Calculated properties

Tb2Sn2O7 (Fd-3m) by r2SCANh => cell volume per atom 12.7 Å³/atom
UWO5 (P2221) by DFT-r2SCAN => elastic shear modulus 70 GPa, tensile modulus 180 GPa
PaPt2Al (P63/mmc), (10-12) slab by DFT-r2SCAN => WF 3.67 eV
Ga2Te5 (I4/m) by HSEsol => magnetization M 0.00 Bohr magnetons per atom
Li4Co3Ti3Nb2O16 (Cm) by r2SCAN+U (remark: without scattering by spins) => a-axis lattice thermal conductivity κ_lat at 300 K (r2SCAN+U, phonon BTE) 2.96 W/m-K, b-axis κ_L at 300 K from the phonon BTE with r2SCAN+U 3.87 W/m-K, lattice thermal conductivity along the c axis at 300 K (BTE, r2SCAN+U) 2.62 W/m-K, maximum directional κ_L at 300 K from the r2SCAN+U phonon Boltzmann transport equation 3.87 W/m-K, orientation-averaged κ_ph at 300 K with all elements monoisotopic (Boltzmann transport, r2SCAN with a Hubbard U correction) 3.16 W/m-K
Zr2Nb2C3 (R-3m), (10-17) surface by r2SCAN+rVV10 => surface energy γ 2.24 J/m²
WGeAs (C2/m) by DFT-PBEsol => bulk modulus B 167 GPa
MnPd4 (Cmmm) by DFT-r2SCAN => magnetization M 1.06 Bohr magnetons per atom
MgZr2Ga2 (P4/mbm) by DFT-r2SCAN => theoretical VBM–CBM gap 0.00 eV
Al4C2SeS (I-4) by r2SCAN with independent particles and HSE06's gap, at 589 nm => refractive-index anisotropy Δn at 589 nm (when below the direct energy gap) 0.079, sub-direct-gap refractive index n(589 nm) 2.59
V5GaC2 (P63/mmc) by r2SCAN+rVV10 => imaginary part of the interband dielectric function averaged over 800–2500 nm 37.6, mean absorption cross section per unit volume of a small sphere in water at wavelengths from 700 to 1350 nm 4.0 μm² per μm³, mean absorption cross section per unit volume of a small sphere in water at wavelengths from 400 to 700 nm 11.6 μm² per μm³
Cu2HgSnTe2Se2 (C2) by r2SCAN+rVV10 => magnetization M 0.00 Bohr magnetons per atom